According to r²SCAN, LiSr2ReO6 (I4/m) has a net magnetic moment of 0.00 μB/atom.

According to DD-r2SCANH with spin-orbit coupling, Pb3Zr2TiO9 (P3m1, No. 156) has a computed band gap of 4.14 eV.

At the the study of a defect (r2SCAN+rVV10, against HSE06's band edges) level, H in an interstitial position in α-tin(II) selenide shows a defect's formation energy in mid-gap, under the growth that favours it of 1.55 eV.

According to r²SCAN, Hf8HgZn2C6Bi (P21/m) has a bulk modulus of 146 GPa.